Calculated properties

pristine Cu(111), Co atom (bonded to 7 C, and to Cu of the surface) of intact adsorbed CoCp(CO)2, at a coverage of 1.14/nm²; RPBE ΔSCF on r²SCAN+rVV10 geometries (remark: its lab check passed, but had no case like this; its calibration, in a metal, may not carry over; less sure for a transition metal in a compound); cobalt 2p3/2 electron binding energy below the Fermi level after calibration against a single experimental peak: 779.12 eV
aqueous cleavage of the Si-O bond of SiF3-OSi(CH3)3 (a cluster model of a silylated oxide or low-k film) by water, extra explicit H2O: 3, medium: pure water, mechanism: associative; ωB97M-V/SMD//B3LYP-D4 (remark: this method missed its lab check; a lower path may exist); electronic part (gas phase) of the Gibbs activation barrier at 25 °C: 69.8 kJ/mol; continuum solvation correction ΔΔG_solv to the free-energy barrier at 25 °C: -55.2 kJ/mol; ZPE contribution to ΔG‡ at 25 °C: 6.5 kJ/mol; thermal contribution to the activation enthalpy (excluding zero-point energy) at 25 °C: 1.7 kJ/mol; entropic contribution (−TΔS‡) to the Gibbs free energy of activation at 25 °C: 42.5 kJ/mol
perovskite KTaO3, (001) film at +1% biaxial strain, space group Amm2, pseudocubic axes a ≤ b; r²SCAN+rVV10 (remark: not checked against measurements); unit cell parameter a: 4.022 Å; lattice constant b: 4.022 Å; lattice parameter c: 3.966 Å; V/f.u.: 64.15 Å³; mean interoctahedral B–X–B bond angle: 176.4 °
gas-phase ion-pair formation e⁻ + AlMe2(OCH2CF3) → AlMe2⁺ + OCH2CF3⁻ + e⁻; PBE0-D3(BJ)//ωB97X-D3(BJ) (remark: not checked against measurements); thermochemical threshold at 0 K: 8.77 eV
2×1 reconstruction of the Si0.5Ge0.5 (100) surface terminated with one hydrogen per dimerized atom, methylsilane adsorbed, 1.22 nm² supercell; optB88-vdW//r²SCAN+rVV10 (remark: not checked against measurements; one random arrangement of the alloy); non-dissociative adsorption energy (negative if bound): -0.34 eV
bare Pt(111), ordered monolayer of the thiol C12H26S (R-SH → RS* + ½ H2, R = dodecyl), 3.75 molecules per nm², 1 per cell; rev-vdW-DF2 (remark: this kind of calculation missed its lab check); monolayer thickness (top atom of the uncoated surface to top atom of the molecules, excluding H): 12.1 Å
isolated system of one neutral fluorine atom and one neutral rubidium atom, lowest electronic state found, head-on collision, vs. center-of-mass energy; scalar-relativistic MP2 (remark: not checked against measurements); classical turning point at 1000 eV: 0.4397 Å; classical turning point at 3000 eV: 0.287 Å
otherwise H-covered 4H-SiC(11-20), reaction H2O(g) → OH* + H* (dissociative adsorption; OH goes to the Si atom and H to the C atom) at two bonded surface atoms (bare Si and bare C), 1.07 nm² cell; RPBE//r²SCAN+rVV10 (remark: r2SCAN+rVV10 missed its lab check on barriers); activation energy with respect to the adsorbed reactant: 0.06 eV; transition-state energy relative to the separated reactants: -0.33 eV; reverse barrier: 2.88 eV
amorphous SiO2 with 4.1 OH per nm², (cyclopentadienyl)trimethoxohafnium adsorbed on a full inhibitor layer of acetic acid (bound by AcOH + OH* → C2H3O2* + H2O; 3.4 per nm²), 1.45 nm² cell; rev-vdW-DF2//r²SCAN+rVV10 (remark: not checked against measurements; one patch of a glass that a learned potential made; the slab has a lower form); non-dissociative adsorption energy (negative if bound): -0.65 eV
reaction AlCpI2* → AlI2* + (Cp)* on Al/Sc-terminated Al3Sc(111); r²SCAN+rVV10//rev-vdW-DF2 (remark: this method puts whole depositions too far uphill); ΔEr (each adsorbed species calculated separately): -0.43 eV
low-density amorphous InGaZnO4 (4.75 g/cm³), O atom (bonded to 2 In and 1 Ga at 1.82 to 2.11 Å) (the higher in coupling of 2 such), defect-free, melt-quenched sample 5; LAK on r²SCAN geometries (remark: such values missed their lab check; a learned potential made the glass); C_Q(¹⁷O): 4.69 MHz
isolated system of one neutral molybdenum atom and one neutral barium atom, most stable electronic state found, E = 0 for the dissociated atoms; scalar-relativistic ωB97M-V (remark: not checked against measurements); interaction energy ΔE_int at 1.4 Å: 50.32 eV; interaction energy ΔE_int at 1.5 Å: 32.19 eV; interaction energy ΔE_int at 1.6 Å: 20.28 eV; interaction energy ΔE_int at 1.8 Å: 7.387 eV; interaction energy ΔE_int at 2 Å: 2.256 eV; interaction energy ΔE_int at 2.2 Å: 0.706 eV
polar orthorhombic (Pca2_1) Hf0.5Zr0.5O2, Nb on 12.5% of cation sites, compensating cation vacancies on 3.12% of cation sites, zero stress, single Zr14Hf13Nb4O64 SQS, single domain, axis 1 ∥ long axis, axis 3 ∥ P (fluorite reference); r²SCAN+rVV10 (remark: not checked against measurements); e33 piezoelectric coefficient: -1.92 C/m²; e31 piezoelectric coefficient: -2.56 C/m²; e32 piezoelectric coefficient: -2.33 C/m²; e15 piezoelectric coefficient: -0.34 C/m²; e24 piezoelectric coefficient: 0.47 C/m²
amorphous Ga-Zn-O with Ga:Zn = 1:1, O atom (neighbours Ga at 1.80 Å (which has 3 O), Zn at 1.87 Å (4 O), Zn at 1.94 Å (4 O); 1.63 Å from the defect) at an O vacancy (charge +1; the missing O was bonded to 1 Ga and 2 Zn; nearest metals Ga at 1.5 Å, Zn at 2.1 Å, Zn at 2.2 Å, Ga at 2.9 Å and Ga at 3.2 Å); HSE06 on r²SCAN geometries (remark: a learned potential made the glass; this form is never the stable one in HSE06); s-orbital spin population in the atom's PAW sphere: 0.007 electrons; p-electron spin moment of the atom within its PAW sphere: 0.059 electrons
one Hf atom on a free-standing octahedral (1T) HfS2 monolayer missing one S atom from its upper face, adsorbed from above, 47-atom sheet supercell; HSE06+rVV10 on r²SCAN+rVV10 geometries; E_HOMO − E_vac (atom side): -5.04 eV; E_LUMO − E_vac (atom side): -4.38 eV
HexSH adsorbed on hydroxylated monoclinic HfO2(-111), with 2.3 terminal OH and 2.3 bridging OH per nm², 0.76 intact molecules per nm²; HSE06-D3//r²SCAN+rVV10 (remark: not checked against measurements); adsorption energy, defined as E(adsorbate/surface) − E(surface) − E(free adsorbate): -1.55 eV
gaseous GeCl3(OAc); PBE0-D3(BJ); dipole moment: 2.43 D; highest occupied molecular orbital eigenvalue, ε_HOMO: -8.63 eV; calculated E_gap (HOMO-LUMO): 6.61 eV; zero-point vibrational energy: 147.2 kJ/mol; S°(298 K): 435 J/(mol K); harmonic IR peak position of the most intense band: 1272 cm-1
WO2Cl2 + Si2H6 → WO2(SiH3)Cl + SiH3Cl silylation transition state in the gas phase, on the singlet potential energy surface; ωB97X-D3(BJ); r_W–Cl (breaking bond): 2.53 Å; MBO(W–Cl) for the breaking bond: 0.52; Si···Si distance (breaking bond): 2.87 Å; breaking Si···Si Mayer bond order: 0.24; incipient W–Si bond distance: 2.54 Å; Mayer bond order of the incipient W···Si bond: 0.83
gaseous WF5(SMe), name: pentafluoro(methanethiolato)tungsten; B2GP-PLYP-D3(BJ)//ωB97X-D3(BJ) (remark: not checked against measurements); VIE: 10.38 eV; adiabatic ionization energy: 9.44 eV; EA (vertical): 2.48 eV; adiabatic electron affinity: 3.00 eV; vertical detachment energy (VDE) of the anion: 3.32 eV
diamond cubic Si [Fd-3m], Pt on Si's site next to interstitial F, charge 0, spin 1/2, about Cs symmetry, nucleus: F with 2 Si at 1.72 to 1.85 Å, part of the defect, 3.04 Å from the atom with the most spin; HSE06 (remark: sensitive to the k-mesh); atomic spin population (Voronoi partitioning): 0.003 electrons
gas-phase reaction CFCl3 → CFCl2 + Cl; a collision-limit estimate on ωB97M-V//PBE0-D3(BJ) (remark: not checked against measurements); log10 of the upper-bound first-order rate constant (s⁻¹) in the high-pressure limit at 200 °C: -17.1; log10 of the upper-bound first-order rate constant (s⁻¹) in the high-pressure limit at 300 °C: -11.0; log10 of the upper-bound first-order rate constant (s⁻¹) in the high-pressure limit at 400 °C: -6.8
bare TiN(100), reaction Ru(tmm)(CO)3 → Ru(tmm)(CO)2* + CO* (Ru(tmm)(CO)3 = tricarbonyl(trimethylenemethane)ruthenium) at a full inhibitor layer of thiophene (bound by thiophene → C4H3S* + ½ H2; 3.9 per nm²), less one molecule per cell,, 1.78 nm² cell; rev-vdW-DF2//r²SCAN+rVV10 (remark: not checked against measurements); final-state energy with products adsorbed, relative to reactants at infinite separation: 0.22 eV
pristine Ir(111), O atom (in OS; bonded to S, and to Ir of the surface) of reacted SOCl2 (split into OS (on Ir) and 2 × Cl (on Ir)), at a coverage of 0.98/nm²; r²SCAN on r²SCAN+rVV10 geometries (remark: other products may be lower); atoms-in-molecules (AIM) charge on O in the ground state: -1.05 e; net Bader charge of the core-ionized oxygen atom, core-hole charge included: -0.72 e; adsorbate Bader electron gain in the core-hole state (overstates charge transfer): 0.86
amorphous Al2O3 between TaN(001) electrodes with 4.8 more O per nm², Ta atom (bonded to 1 O at 1.85 Å and 5 N at 2.06 to 2.31 Å; in the electrode's outer plane) in a stack; r2SCAN (remark: one small model of the interface; the stack has a lower, rebuilt form); tantalum net charge from Bader partitioning of the ground-state density: 2.49 e
gaseous RuBr3, name: ruthenium tribromide; CCSD(T)//ωB97X-D3(BJ) (remark: not checked against measurements; a ground state's spin is unsure); adiabatic ionization energy: 9.10 eV
isolated system of one neutral arsenic atom and one neutral platinum atom, most stable electronic state found, E = 0 for the dissociated atoms; scalar-relativistic r²SCAN (remark: not checked against measurements; lacks spin-orbit coupling, which matters here); interaction energy ΔE_int at 1.8 Å: -0.905 eV; interaction energy ΔE_int at 2 Å: -3.421 eV
amorphous In-Ga-O with In:Ga = 1:2, O atom (bonded to 1 In and 2 Ga at 1.85 to 2.23 Å), defect-free, melt-quenched sample 1; r2SCAN (remark: such values missed their lab check; a learned potential made the glass); C_Q(¹⁷O): -3.86 MHz; quadrupolar asymmetry parameter ηQ: 0.29
Zr in place of one Mo atom 5.0 Å below the Si-terminated tetragonal MoSi2(112) surface; RPBE on rescaled rev-vdW-DF2 geometries (remark: the same calculation in rev-vdW-DF2 missed its lab check on pure metals); E_sub (Zr replacing Mo, solid Zr and Mo as references): 1.18 eV
non-crystalline In2O3, O atom (of a hydroxyl; neighbours In at 2.14 Å (which has 5 O), In at 2.25 Å (6 O); H at 0.989 Å; 0.99 Å from the defect) at interstitial H (charge +1; as a hydroxyl; nearest metals In at 2.7 Å, In at 2.7 Å, In at 2.8 Å, In at 3.1 Å and In at 3.3 Å); HSE06 on r²SCAN geometries (remark: such values missed their lab check; a learned potential made the glass; includes a lasting rearrangement of the glass); C_Q(¹⁷O): -5.13 MHz; quadrupolar asymmetry parameter ηQ: 0.70
SrTiO3 perovskite, (110) film at +1% biaxial strain, space group Cc, pseudocubic axes a ≤ b; PBEsol (remark: the same calculation in r2SCAN+rVV10 missed its lab check; the cell is polar, so this may be a frozen ferroelectric's response; r2SCAN+rVV10 missed a lab check of how strain shifts anatase's soft mode; omits the quantum motion that keeps real SrTiO3 non-polar); soft-mode frequency ωs in the a direction: 49 cm-1; frequency of the soft mode polarized along b: 49 cm-1; c-axis soft-mode frequency: 34 cm-1; proportion of the ionic dielectric response along a arising from the soft phonon: 0.16; relative weight of the soft mode in the phonon part of the permittivity (E ∥ b): 0.16; relative weight of the soft mode in the phonon part of the permittivity (E ∥ c): 0.25
gas-phase electron-impact dissociative ionization In(O2CH) + e⁻ → O2CH⁺ (rearranged) + In + 2e⁻; CCSD(T)//ωB97X-D3(BJ) (remark: not checked against measurements); thermochemical threshold at 0 K: 12.03 eV
aqueous conversion of [Co(HPO4)(H2O)5]⁺ (octahedral, singlet, ligand bound by 1 phosphoryl O, protonated at phosphoryl O) to [Co(H2PO4)(OH)(H2O)4]⁺ (octahedral, singlet, ligand bound by 1 phosphoryl O, protonated at phosphoryl O ×2), balanced by liquid water; ligand, in any protonation state: phosphate; LC-ωPBE-D3(BJ)/SMD//B3LYP-D4 with no outer waters (remark: not checked against measurements); standard free energy change ΔG° at 25 °C: -9.0 kJ/mol